Relaxed structures from a DFT study of one triplet O2 molecule in amorphous Na2Si2O5

They can include metastable forms, forms that only their symmetry keeps from distorting, and reference structures, such as a clean host or a free molecule. Many lattices were held, and may come from another functional. Learned potentials proposed many of the starting structures, and made any amorphous part.

A cell of the film with one added O2 (24 Na, 62 O and 24 Si atoms, net moment 2 μB), relaxed in r2SCAN+rVV10:
110
Lattice="12.013 0.8759 -0.0353 0.8504 10.7735 -0.0115 -0.0292 -0.0181 11.2346" pbc="T T T"
Na 8.361 1.376 -0.007
O 1.216 2.933 0.19
Na 7.966 5.384 0.258
O 11.189 6.908 0.328
O 3.228 8.346 0.335
O 7.608 10.541 0.484
Na 3.022 1.5 0.669
Na 4.519 6.213 0.738
O 5.144 10.119 0.744
O 7.258 3.224 0.922
Si 8.364 9.253 1.109
Na 1.294 7.163 1.211
Si 4.092 9.169 1.46
Si 0.936 3.134 1.729
Si 10.898 6.347 1.88
O 9.555 9.981 1.938
O 4.872 4.019 1.989
O 9.454 5.739 2.04
O 7.487 8.236 2.004
O 2.81 5.689 2.088
O 11.989 2.755 2.228
Si 6.306 3.185 2.222
O 12.125 5.322 2.166
Na 9.135 3.567 2.281
O 4.893 8.045 2.335
O 3.077 10.087 2.344
O 5.787 1.601 2.441
O 2.378 3.069 2.551
Si 3.431 4.396 2.79
O 11.211 7.67 2.782
O 9.983 1.217 2.922
O 0.994 8.629 3.037
Si 6.315 8.308 3.156
Si 9.852 10.746 3.32
Si 11.327 1.995 3.473
O 7.136 3.708 3.503
O 6.291 9.894 3.519
Si 2.174 9.635 3.644
Si 5.99 0.619 3.694
Si 11.856 8.659 3.884
O 8.478 11.299 4.005
Na 8.548 5.829 4.146
O 0.429 0.165 4.19
O 10.648 9.748 4.316
O 3.693 4.497 4.372
O 6.544 7.309 4.36
O 10.6 3.045 4.489
Na 2.691 6.626 4.522
Na 2.728 2.269 4.712
Na 5.844 5.076 4.748
O 3.071 9.022 4.775
O 5.086 1.212 4.875
Na 8.19 2.591 5.21
O 12.529 8.079 5.16
O 10.517 5.609 5.33
Si 11.184 4.207 5.526
O 0.821 3.076 5.612
Na 4.647 8.411 6.404
Na 1.665 8.752 6.418
Si 5.015 1.607 6.456
O 7.538 4.947 6.499
Na 7.379 7.257 6.542
O 6.267 2.648 6.558
Na 12.379 6.633 6.748
O 3.616 2.216 6.806
Na 3.334 4.428 6.805
Na 10.026 9.808 6.77
O 8.917 1.337 6.906
O 2.923 6.786 6.859
O 11.054 3.698 7.109
Si 0.768 2.744 7.326
O 6.155 11.013 7.292
Si 6.808 3.898 7.445
Na 11.081 1.291 7.478
O 8.029 9.116 7.631
O 12.087 9.891 7.784
O 1.044 1.302 7.897
O 1.354 4.05 7.999
Na 9.439 4.952 7.975
O 5.674 7.084 7.997
O 5.479 4.437 8.246
Si 7.258 10.323 8.296
Si 8.573 1.708 8.418
Si 2.755 6.974 8.415
O 7.84 3.248 8.552
Na 3.113 1.061 8.755
O 1.174 6.774 8.887
O 3.066 8.531 8.903
O 7.341 0.724 8.974
Si 5.285 5.922 9.001
Si 12.216 9.002 9.069
O 3.626 5.928 9.334
O 10.786 8.383 9.442
O 9.774 1.654 9.466
Na 7.339 7.697 9.467
O 6.334 9.799 9.586
O 9.213 6.248 9.722
Na 0.099 1.19 10.12
Na 1.487 4.649 10.074
Na 5.949 3.319 10.316
O 10.736 4.156 10.281
Si 2.532 9.227 10.304
O 6.044 5.86 10.405
Si 10.04 7.372 10.448
O 0.923 8.832 10.417
O 2.837 10.748 10.453
O 4.83 1.443 10.553
Si 6.153 10.764 10.906
O 10.023 3.756 11.198
O 8.928 8.337 11.174

A cell of the film with one added O2 (24 Na, 62 O and 24 Si atoms, net moment 2 μB), relaxed in r2SCAN+rVV10:
110
Lattice="12.013 0.8759 -0.0353 0.8504 10.7735 -0.0115 -0.0292 -0.0181 11.2346" pbc="T T T"
Na 9.495 3.97 -0.002
O 9.042 8.229 0.065
Na 8.059 1.382 0.175
O 0.947 2.984 0.238
O 3.242 8.347 0.247
O 11.075 10.947 0.313
O 11.37 6.929 0.447
Na 2.938 1.554 0.515
O 7.553 10.346 0.499
Na 4.447 6.28 0.62
O 12.094 11.537 0.644
Na 7.669 5.806 0.732
O 5.034 10.212 0.724
O 7.325 3.422 0.88
Na 1.347 7.162 1.205
Si 8.329 9.111 1.197
Si 4.013 9.205 1.412
Si 0.895 3.145 1.813
O 4.926 3.975 1.94
O 9.597 5.555 1.885
O 2.859 5.644 1.997
Si 10.979 6.298 1.964
O 7.405 8.033 2.004
O 9.381 9.882 2.149
Si 6.438 3.274 2.215
O 4.828 8.104 2.293
O 2.933 10.042 2.289
O 6.083 1.629 2.411
O 11.957 2.821 2.402
O 2.429 3.02 2.446
O 12.26 5.39 2.369
Si 3.482 4.356 2.715
O 11.037 7.609 2.932
O 9.926 1.163 3.024
O 0.898 8.546 3.041
Si 6.229 8.334 3.146
O 6.382 9.942 3.344
O 7.12 3.833 3.546
Si 9.816 10.706 3.458
Si 11.241 1.981 3.558
Si 2.076 9.579 3.622
Si 6.071 0.647 3.679
Na 8.757 5.369 3.988
Si 11.797 8.601 3.961
O 0.353 0.095 4.202
O 8.488 11.274 4.216
O 3.693 4.465 4.305
O 6.315 7.446 4.446
O 10.636 9.716 4.443
Na 2.649 6.568 4.48
Na 2.721 2.235 4.652
O 10.592 2.925 4.714
O 3.01 8.966 4.725
O 5.087 1.207 4.816
Na 5.824 5.151 4.764
Na 8.218 2.622 5.212
O 12.538 8.037 5.206
O 10.547 5.537 5.397
Si 11.215 4.145 5.64
O 0.86 3.046 5.674
Na 4.683 8.227 6.155
Si 5.046 1.647 6.394
O 6.218 2.784 6.464
Na 7.439 7.331 6.486
Na 1.635 8.774 6.452
O 7.564 5.024 6.551
Na 0.443 5.629 6.74
O 3.61 2.151 6.756
Na 3.383 4.378 6.767
O 2.992 6.719 6.794
Na 9.978 9.948 6.785
O 8.932 1.487 7.086
O 11.151 3.736 7.257
O 6.321 11.127 7.277
Si 0.872 2.704 7.379
Si 6.749 3.985 7.43
Na 11.08 1.315 7.501
O 8.09 9.158 7.709
O 11.977 9.892 7.844
O 1.084 1.229 7.895
Na 9.433 4.973 8.008
O 5.715 7.182 7.967
O 1.513 3.97 8.074
O 5.408 4.546 8.195
Si 2.759 6.97 8.331
Si 7.317 10.384 8.343
Na 3.163 0.834 8.627
Si 8.528 1.868 8.578
O 7.661 3.318 8.618
O 1.161 6.719 8.717
O 2.997 8.553 8.787
Si 5.294 6.031 8.968
Si 12.167 8.881 9.032
O 7.423 0.726 9.112
O 3.642 6.036 9.347
Na 7.425 7.724 9.454
O 10.785 8.164 9.451
O 6.287 9.863 9.556
O 9.654 2.077 9.709
O 9.369 5.968 10.019
Na 0.094 1.331 10.083
Na 1.45 4.689 10.125
Si 2.482 9.188 10.226
Na 5.899 3.471 10.359
O 6.065 5.965 10.369
O 0.931 8.634 10.383
O 2.728 10.722 10.389
O 4.936 1.484 10.627
Si 10.136 7.222 10.596
Si 6.138 10.759 10.93

A cell of the film with one added O2 (24 Na, 62 O and 24 Si atoms, net moment 2 μB), relaxed in r2SCAN+rVV10:
110
Lattice="12.013 0.8759 -0.0353 0.8504 10.7735 -0.0115 -0.0292 -0.0181 11.2346" pbc="T T T"
Na 9.513 3.964 0.034
O 8.923 8.106 0.068
O 1.001 2.988 0.216
O 3.207 8.363 0.25
Na 8.2 1.314 0.259
Na 2.976 1.577 0.535
O 11.363 6.965 0.469
O 7.55 10.331 0.534
Na 4.445 6.282 0.644
Na 7.68 5.811 0.724
O 5.037 10.217 0.734
O 7.357 3.401 0.905
Na 1.368 7.118 1.171
Si 8.321 9.074 1.195
Si 4.017 9.202 1.403
Si 0.94 3.154 1.791
O 9.618 5.524 1.855
O 4.96 4.019 1.951
Si 10.988 6.286 1.967
O 9.481 9.855 2.012
O 2.884 5.673 2.054
O 7.438 8.045 2.101
Si 6.452 3.273 2.229
O 12.292 5.393 2.331
O 4.847 8.101 2.27
O 2.96 10.037 2.302
O 6.034 1.644 2.411
O 12.02 2.804 2.362
O 2.469 3.038 2.439
Si 3.513 4.373 2.737
O 9.993 1.134 2.797
O 11.014 7.583 2.954
O 0.955 8.466 3.002
Si 6.21 8.347 3.181
Si 9.882 10.706 3.318
O 6.36 9.957 3.373
Si 11.271 1.92 3.462
O 7.136 3.809 3.571
Si 2.096 9.527 3.605
Si 6.098 0.651 3.668
Na 8.791 5.335 3.933
Si 11.815 8.591 3.93
O 0.342 0.023 4.147
O 8.554 11.275 4.085
O 3.722 4.455 4.33
O 10.7 9.773 4.352
Na 2.648 6.563 4.473
O 6.241 7.463 4.486
Na 2.795 2.205 4.622
O 10.591 2.774 4.667
O 3.01 8.932 4.734
Na 5.853 5.144 4.787
O 5.189 1.213 4.862
O 10.705 5.409 5.103
O 12.52 8.047 5.204
Na 8.219 2.606 5.25
Si 11.274 4.025 5.516
O 0.904 2.864 5.62
O 9.692 7.692 6.017
Na 4.602 8.214 6.197
Si 5.075 1.681 6.426
Na 1.595 8.772 6.45
O 6.226 2.839 6.496
Na 7.31 7.371 6.511
O 7.584 5.066 6.637
O 3.619 2.159 6.745
Na 0.48 5.608 6.702
Na 9.932 10.048 6.738
Na 3.387 4.385 6.762
O 2.893 6.719 6.852
O 8.911 1.525 7.145
O 10.052 7.143 7.053
O 11.15 3.729 7.154
Si 0.867 2.669 7.34
O 5.484 0.423 7.365
Na 11.067 1.318 7.493
Si 6.754 4.016 7.492
O 8.065 9.193 7.717
O 11.929 9.889 7.827
O 1.056 1.232 7.96
O 1.488 3.974 7.983
O 5.64 7.2 7.995
Na 9.461 4.863 8.061
O 5.393 4.56 8.237
Si 2.694 6.987 8.392
Si 7.317 10.409 8.391
Na 3.163 0.889 8.653
Si 8.524 1.876 8.651
O 7.648 3.323 8.684
O 1.105 6.761 8.841
O 2.944 8.576 8.817
Si 5.25 6.044 9.003
Si 12.116 8.96 9.082
O 7.443 0.718 9.185
O 3.599 6.045 9.388
Na 7.411 7.72 9.427
O 10.729 8.297 9.56
O 6.291 9.863 9.588
O 9.664 2.074 9.771
Na 1.409 4.648 10.046
O 9.468 5.936 9.985
Na 12.085 2.146 10.125
Si 2.454 9.247 10.249
Na 5.915 3.466 10.407
O 6.05 5.986 10.388
O 0.861 8.817 10.4
O 2.771 10.764 10.424
O 4.947 1.491 10.644
Si 10.131 7.223 10.61
Si 6.147 10.767 10.955

A cell of the film with one added O2 (24 Na, 62 O and 24 Si atoms, net moment 2 μB), relaxed in r2SCAN+rVV10:
110
Lattice="12.013 0.8759 -0.0353 0.8504 10.7735 -0.0115 -0.0292 -0.0181 11.2346" pbc="T T T"
O 8.979 8.037 0.106
Na 8.086 1.341 0.201
O 0.831 3.001 0.228
O 3.179 8.38 0.265
O 11.418 6.896 0.443
Na 4.373 6.225 0.527
O 7.591 10.246 0.492
Na 3.052 1.562 0.58
O 5.063 10.165 0.712
Na 7.639 5.833 0.8
O 7.343 3.431 0.901
Na 1.364 7.155 1.205
Si 8.36 9.027 1.21
Si 4.021 9.193 1.416
Si 0.891 3.125 1.8
O 9.61 5.544 1.853
O 4.941 4 1.968
O 2.863 5.675 2.039
Si 10.999 6.268 1.961
O 9.489 9.842 2.036
O 7.449 8.02 2.11
Si 6.438 3.266 2.222
O 4.843 8.077 2.27
O 2.98 10.051 2.322
O 6.061 1.621 2.385
O 12.031 2.744 2.379
O 2.444 3.033 2.397
O 12.248 5.342 2.416
Si 3.484 4.372 2.723
O 9.983 1.12 2.91
O 11.061 7.591 2.909
O 0.939 8.525 3.027
Si 6.208 8.33 3.174
O 6.341 9.944 3.353
Si 9.862 10.678 3.362
Si 11.265 1.939 3.521
O 7.118 3.79 3.569
Si 2.102 9.564 3.631
Si 6.078 0.638 3.654
Si 11.82 8.589 3.931
Na 8.775 5.298 3.951
O 8.522 11.239 4.107
O 0.347 0.054 4.222
O 3.675 4.452 4.319
O 10.656 9.709 4.389
Na 2.656 6.566 4.489
O 6.253 7.452 4.481
Na 2.719 2.272 4.642
O 10.576 2.908 4.635
O 3.025 8.947 4.74
O 5.151 1.225 4.822
Na 5.821 5.136 4.774
Na 8.202 2.573 5.225
O 12.538 8.028 5.189
O 10.536 5.507 5.386
Si 11.197 4.105 5.597
O 0.838 2.994 5.665
Na 4.67 8.224 6.181
Si 5.047 1.663 6.397
Na 7.441 7.355 6.447
Na 1.613 8.772 6.435
O 6.224 2.787 6.506
O 7.561 5.034 6.543
O 3.604 2.173 6.734
Na 12.402 6.576 6.738
Na 9.977 9.963 6.732
Na 3.335 4.409 6.814
O 2.9 6.773 6.869
O 8.939 1.48 7.097
O 11.094 3.667 7.204
O 6.281 11.134 7.288
Si 0.806 2.709 7.379
Si 6.765 4.002 7.447
Na 11.081 1.304 7.549
O 8.093 9.186 7.669
O 11.96 9.875 7.815
Na 9.452 5.014 7.885
O 5.753 7.212 7.94
O 1.071 1.272 7.967
O 1.363 4.044 8.032
O 5.429 4.582 8.21
Si 7.309 10.394 8.325
Si 2.73 7.046 8.411
Na 3.154 0.781 8.589
Si 8.534 1.859 8.592
O 7.699 3.334 8.624
O 2.955 8.643 8.83
O 1.153 6.802 8.905
Si 5.329 6.082 8.962
O 7.406 0.733 9.1
Si 12.144 8.994 9.102
O 3.694 6.145 9.364
Na 7.467 7.753 9.419
O 3.286 3.163 9.549
O 6.298 9.848 9.542
O 10.762 8.314 9.576
O 9.65 2.011 9.743
O 9.562 5.932 9.896
Na 12.06 2.122 10.149
Na 0.977 4.714 10.092
Si 2.462 9.295 10.27
Na 5.964 3.469 10.362
O 6.116 6.011 10.357
O 0.857 8.899 10.405
O 2.797 10.807 10.45
O 3.386 3.768 10.621
Si 10.176 7.201 10.596
O 5.072 1.458 10.707
Si 6.187 10.71 10.941
Na 9.46 3.955 11.174

A cell of the film with one added O2 (24 Na, 62 O and 24 Si atoms, net moment 2 μB), relaxed in r2SCAN+rVV10:
110
Lattice="12.013 0.8759 -0.0353 0.8504 10.7735 -0.0115 -0.0292 -0.0181 11.2346" pbc="T T T"
Na 7.946 1.409 0.095
O 0.846 2.785 0.19
O 8.989 8.016 0.206
O 3.288 8.584 0.16
Na 3.029 1.769 0.302
O 11.25 6.578 0.298
O 7.591 10.22 0.447
Na 4.261 6.541 0.512
O 3.366 4.59 0.832
O 5.08 10.366 0.814
O 7.35 3.443 0.911
O 1.519 6.801 0.915
Na 11.807 9.388 0.919
Na 7.585 5.806 1.036
Si 8.333 9.04 1.25
Si 4.005 9.352 1.411
Si 0.814 2.917 1.756
Si 10.992 6.155 1.894
O 2.175 6.541 1.925
O 9.548 5.567 2.044
O 4.984 3.086 2.116
O 9.505 9.825 2.091
O 7.392 8.094 2.181
O 4.772 8.163 2.24
O 11.838 2.617 2.335
Si 6.623 3.036 2.286
Si 3.585 3.928 2.277
O 12.243 5.203 2.312
O 2.91 10.12 2.322
O 2.334 2.755 2.418
O 6.748 1.358 2.503
O 11.245 7.595 2.662
O 0.856 8.679 3.048
O 9.902 1.032 3.237
Si 6.109 8.359 3.208
O 6.215 9.965 3.473
Si 9.854 10.497 3.539
Si 11.217 1.929 3.63
O 7.152 3.784 3.594
O 3.639 4.719 3.666
Si 2.083 9.632 3.66
Si 6.226 0.515 3.775
Si 11.909 8.465 3.855
Na 8.728 5.328 4.089
O 0.37 0.122 4.328
O 10.677 9.434 4.44
O 8.531 10.83 4.431
O 6.108 7.432 4.482
Na 2.837 6.574 4.552
Na 2.689 2.669 4.675
O 10.63 2.993 4.709
Na 5.708 5.077 4.684
O 3.003 8.943 4.732
O 5.34 1.375 4.791
O 0.682 6.926 5.051
Na 8.225 2.543 5.235
O 10.473 5.577 5.503
Si 11.197 4.2 5.683
O 0.842 3.232 5.791
Na 4.636 8.315 6.296
Si 5.109 1.732 6.371
Na 1.558 8.592 6.361
Na 7.335 7.368 6.454
O 3.688 2.343 6.634
O 7.48 5.092 6.553
O 6.317 2.773 6.66
Na 9.867 9.926 6.695
Na 0.601 5.645 6.788
O 2.899 6.676 6.907
O 9.007 1.426 7.041
O 6.17 11.137 7.236
Na 11.156 1.219 7.295
O 11.086 3.715 7.282
Si 0.788 2.748 7.473
Si 6.849 4.03 7.549
Na 3.44 4.353 7.498
Na 9.475 5.257 7.653
O 7.988 9.202 7.661
O 11.894 9.754 7.718
O 1.079 1.238 7.811
O 5.727 7.2 8.021
O 1.403 3.954 8.295
Si 7.224 10.434 8.297
Na 3.179 0.873 8.416
O 5.565 4.556 8.445
Si 2.762 7.035 8.441
Si 8.598 1.819 8.531
O 7.947 3.391 8.586
O 3.044 8.643 8.741
O 7.35 0.794 8.98
O 1.189 6.86 8.962
Si 5.37 6.098 9.093
Si 12.19 9.053 9.092
O 3.695 6.088 9.392
Na 7.46 7.809 9.463
O 6.224 9.924 9.542
O 9.37 6.228 9.59
O 9.665 1.85 9.733
O 10.884 8.526 9.896
Na 12.028 2.061 10.032
Si 2.594 9.421 10.133
O 2.111 0.153 10.248
O 0.952 9.147 10.241
Na 1.516 4.682 10.45
O 6.086 6.146 10.523
Si 10.118 7.229 10.538
O 5.158 1.54 10.685
Na 9.156 4.023 10.653
Na 5.438 3.709 10.862
Si 6.178 10.785 10.949

A cell of the film with one added O2 (24 Na, 62 O and 24 Si atoms, net moment 2 μB), relaxed in r2SCAN+rVV10:
110
Lattice="12.013 0.8759 -0.0353 0.8504 10.7735 -0.0115 -0.0292 -0.0181 11.2346" pbc="T T T"
O 8.935 8.025 0.145
O 3.347 8.494 0.149
Na 8.068 1.376 0.246
O 1.099 2.943 0.254
O 11.214 6.602 0.257
O 1.937 6.06 0.431
Na 3.112 1.712 0.533
O 7.591 10.264 0.462
Na 4.283 6.357 0.635
O 5.103 10.328 0.817
O 7.345 3.446 0.904
Na 11.769 9.506 0.877
Na 7.505 5.84 1.047
O 1.383 6.98 1.026
Si 8.333 9.057 1.218
Si 4.045 9.282 1.393
Si 0.944 3.096 1.82
Si 10.954 6.207 1.859
O 9.532 5.547 1.951
O 9.52 9.888 1.997
O 4.941 3.652 2.059
O 7.451 8.089 2.178
O 11.976 2.736 2.311
Si 6.522 3.168 2.258
O 12.227 5.319 2.325
O 4.848 8.155 2.255
O 2.943 10.076 2.284
O 6.354 1.488 2.398
O 3.216 5.604 2.395
O 2.42 2.984 2.57
O 11.116 7.647 2.65
Si 3.614 4.171 2.936
O 10.017 1.057 2.99
O 0.841 8.68 2.996
Si 6.173 8.35 3.22
Si 9.889 10.61 3.417
Si 11.284 1.96 3.522
O 6.313 9.948 3.481
O 7.176 3.759 3.591
Si 2.088 9.6 3.607
Si 6.163 0.597 3.718
Si 11.856 8.515 3.808
Na 8.81 5.256 4.021
O 0.422 0.144 4.231
O 8.576 11.109 4.238
Na 2.79 6.519 4.442
O 10.647 9.55 4.373
O 3.828 4.174 4.526
O 6.193 7.427 4.498
O 10.591 2.939 4.624
Na 2.679 2.075 4.744
O 2.988 8.929 4.704
O 5.254 1.319 4.813
Na 5.883 5.088 4.841
O 0.606 6.985 5.022
Na 8.223 2.548 5.271
O 10.553 5.51 5.442
Si 11.222 4.102 5.618
O 0.855 3.008 5.689
Na 4.593 8.252 6.268
Na 1.54 8.611 6.344
Si 5.117 1.645 6.415
Na 7.35 7.351 6.509
O 6.29 2.754 6.621
O 7.535 5.035 6.591
Na 0.561 5.646 6.685
Na 9.905 9.951 6.688
O 3.666 2.106 6.776
Na 3.388 4.326 6.859
O 2.849 6.689 6.872
O 8.965 1.459 7.122
O 11.103 3.651 7.222
O 6.366 11.059 7.214
Si 0.816 2.686 7.403
Si 6.806 3.991 7.541
Na 11.106 1.252 7.557
Na 9.527 5.225 7.611
O 11.896 9.792 7.728
O 8.11 9.125 7.763
O 1.084 1.232 7.942
O 5.689 7.167 8.013
O 1.416 3.985 8.078
O 5.466 4.532 8.326
Si 7.317 10.364 8.35
Si 2.715 6.991 8.417
Na 3.217 0.989 8.647
Si 8.564 1.827 8.62
O 7.789 3.344 8.696
O 3.01 8.598 8.749
O 1.123 6.832 8.916
Si 5.286 6.04 9.048
O 7.404 0.726 9.106
Si 12.182 9.059 9.086
O 3.637 6.055 9.383
O 9.401 6.229 9.535
Na 7.407 7.706 9.461
O 6.256 9.879 9.555
O 9.679 1.933 9.781
O 10.857 8.57 9.886
Na 0.989 4.662 10.097
Na 0.143 1.254 10.205
Si 2.612 9.361 10.16
O 0.963 9.112 10.255
O 2.965 10.868 10.35
Na 5.855 3.534 10.465
O 6.04 6.005 10.468
Si 10.089 7.264 10.493
O 5.069 1.515 10.645
Na 9.143 4.081 10.767
Si 6.175 10.772 10.939

A cell of the film with one added O2 (24 Na, 62 O and 24 Si atoms, net moment 2 μB), relaxed in r2SCAN+rVV10:
110
Lattice="10.5863 -0.2178 0.1913 -0.2059 11.5864 0.1078 0.2022 0.1109 12.012" pbc="T T T"
O 6.266 1.429 0.184
O 4.769 3.483 0.643
Na 1.038 5.828 0.572
O 2.269 0.599 0.844
O 9.847 2.363 0.963
O 7.439 3.604 1.117
Si 9.086 3.727 1.059
Na 3.919 10.827 1.062
Si 4.2 4.969 1.204
O 3.83 8.184 1.303
O 9.172 9.742 1.449
Na 10.364 0.258 1.492
O 2.682 4.805 1.676
Na 2.807 2.518 1.777
O 7.84 0.592 2.285
O 5.249 5.454 2.279
O 8.691 7.253 2.301
O 9.416 4.607 2.459
O 1.608 7.869 2.727
Si 8.806 8.883 2.707
Si 3.224 8.24 2.826
O 7.084 1.327 2.9
Na 6.108 3.563 3.045
Na 6.119 7.221 3.11
O 3.22 9.867 3.104
Si 9.02 5.967 3.233
O 7.404 9.191 3.491
O 4.052 2.844 3.655
Na 3.55 5.174 3.924
O 4.007 7.46 3.942
Si 0.542 7.967 3.95
O 10 8.897 3.873
O 7.715 5.764 4.184
O 10.329 6.315 4.159
O 5.387 10.58 4.346
O 3.291 0.375 4.453
Si 3.788 10.506 4.495
Na 10.508 3.607 4.724
Si 6.849 10.017 4.836
Si 3.861 1.851 4.853
O 7.814 11.316 5.001
O 6.894 3.508 5.155
O 9.934 1.597 5.44
O 1.158 8.227 5.398
Si 7.612 4.937 5.61
O 5.234 1.533 5.701
O 3.365 9.637 5.776
O 2.751 2.379 5.936
Si 8.853 0.605 6.034
O 6.752 9.074 6.11
O 1.336 4.563 6.194
Na 4.685 7.776 6.154
Na 1.15 0.586 6.267
Si 6.42 2.423 6.284
O 8.987 4.696 6.297
O 4.011 4.701 6.353
O 6.429 5.725 6.484
Na 9.732 9.233 6.46
Na 0.133 6.31 6.638
Si 2.098 8.962 6.621
Si 2.633 3.837 6.672
O 7.62 1.505 6.832
O 9.136 11.165 7.244
O 1.227 10.084 7.314
Si 5.297 4.886 7.374
Na 10.15 3.089 7.465
O 2.69 7.817 7.548
O 5.932 3.356 7.555
Na 7.313 7.564 7.762
O 9.512 7.598 7.871
Na 7.099 10.617 7.978
O 3.329 0.884 8.31
O 0.741 1.639 8.301
O 2.722 3.48 8.303
O 4.935 5.587 8.726
Si 2.175 1.989 8.809
Na 7.63 2.622 9.027
O 4.819 10.332 9.018
Na 10.381 10.812 9.044
Na 2.652 6.201 9.062
Si 4.223 0.087 9.386
Si 9.78 7.369 9.416
O 0.285 6.259 9.489
Na 1.944 9.059 9.475
O 9.497 3.682 9.555
O 7.026 8.956 9.584
O 5.389 1.119 9.892
Na 4.497 3.553 9.991
O 8.55 6.335 10.03
O 8.028 0.557 10.174
Si 5.685 9.49 10.192
Si 9.627 5.071 10.27
O 10.206 8.641 10.268
O 2.353 2.018 10.455
Na 6.339 6.105 10.455
Na 10.036 1.733 10.645
O 6.651 3.781 10.645
O 3.041 11.155 10.706
O 4.729 8.351 10.792
Si 6.625 0.584 10.891
O 0.431 11.578 11.128
Na 8.636 10.004 11.23
Si 2.084 0.586 11.325
O 2.248 7.663 11.407
O 5.919 10.629 11.411
O 9.776 4.922 11.919
O 4.405 6.069 11.854
Si 3.763 7.586 11.85
Na 0.603 9.281 12.044
Si 6.472 3.197 12.092

A cell of the film with one added O2 (24 Na, 62 O and 24 Si atoms, net moment 2 μB), relaxed in r2SCAN+rVV10:
110
Lattice="10.5863 -0.2178 0.1913 -0.2059 11.5864 0.1078 0.2022 0.1109 12.012" pbc="T T T"
O 6.305 1.379 0.233
O 4.781 3.445 0.646
Na 1.043 5.773 0.589
O 2.319 0.543 0.81
O 9.825 2.33 0.932
Si 9.082 3.699 1.064
Na 3.93 10.764 1.075
O 7.437 3.571 1.153
Si 4.227 4.937 1.214
Na 10.268 0.198 1.348
O 3.819 8.167 1.299
O 9.148 9.688 1.42
Na 2.887 2.473 1.724
O 2.707 4.777 1.673
O 5.276 5.396 2.301
O 8.648 7.221 2.325
O 9.425 4.58 2.462
O 1.6 7.823 2.723
Si 8.789 8.857 2.698
Si 3.213 8.208 2.823
Na 6.123 3.48 3.068
Na 6.124 7.186 3.107
O 3.189 9.834 3.111
O 1.009 2.005 3.156
Si 9.003 5.93 3.244
O 0.585 0.883 3.426
O 7.398 9.211 3.477
O 4.069 2.797 3.649
Na 3.559 5.132 3.921
O 4.008 7.426 3.93
Si 0.533 7.942 3.942
O 9.995 8.875 3.852
O 7.704 5.698 4.196
O 10.309 6.295 4.167
O 5.365 10.59 4.309
O 3.261 0.348 4.465
Si 3.77 10.488 4.489
Na 10.51 3.63 4.745
Si 6.841 10.066 4.801
Si 3.831 1.825 4.855
O 7.774 11.404 4.933
O 6.891 3.453 5.205
O 1.152 8.216 5.387
O 9.839 1.683 5.566
Si 7.605 4.894 5.637
O 5.179 1.514 5.74
O 3.372 9.612 5.774
O 2.702 2.378 5.908
Si 8.785 0.612 6.054
Na 4.683 7.756 6.128
O 6.762 9.132 6.087
O 1.333 4.578 6.208
Na 1.091 0.575 6.272
Si 6.371 2.385 6.333
O 8.981 4.692 6.33
O 4.008 4.674 6.351
Na 9.733 9.2 6.44
O 6.419 5.695 6.5
Na 0.135 6.317 6.647
Si 2.094 8.949 6.613
Si 2.62 3.827 6.669
O 7.529 1.425 6.901
O 9.106 11.12 7.194
O 1.22 10.074 7.299
Si 5.278 4.867 7.391
Na 10.176 3.104 7.487
O 2.678 7.803 7.543
O 5.901 3.335 7.595
Na 7.305 7.581 7.733
O 9.498 7.588 7.875
Na 7.089 10.605 7.987
O 3.36 0.876 8.292
O 0.748 1.601 8.303
O 2.714 3.455 8.294
O 4.909 5.57 8.74
Si 2.186 1.958 8.797
Na 7.63 2.598 9.038
O 4.85 10.323 9.008
Na 10.353 10.782 9.034
Na 2.643 6.199 9.074
Si 4.232 0.064 9.377
Si 9.771 7.347 9.418
O 0.277 6.237 9.486
Na 1.947 9.046 9.473
O 9.494 3.661 9.565
O 7.023 8.919 9.592
O 5.376 1.093 9.945
Na 4.5 3.505 10.005
O 8.545 6.314 10.038
O 8.021 0.517 10.182
Si 5.682 9.463 10.193
Si 9.622 5.051 10.278
O 10.205 8.617 10.268
O 2.373 1.981 10.442
Na 6.343 6.058 10.452
Na 10.04 1.718 10.627
O 6.667 3.729 10.668
O 3.019 11.096 10.652
O 4.704 8.336 10.779
Si 6.628 0.548 10.921
O 0.434 11.557 11.118
Na 8.589 9.914 11.218
Si 2.099 0.543 11.304
O 2.25 7.598 11.405
O 5.919 10.588 11.424
O 9.766 4.902 11.928
O 4.449 6.052 11.874
Si 3.766 7.551 11.85
Na 0.608 9.259 12.036
Si 6.487 3.15 12.116
